DFT results

Ag3VO4 [C2/c]; r2SCAN+rVV10; heat of formation: -1.27 eV/atom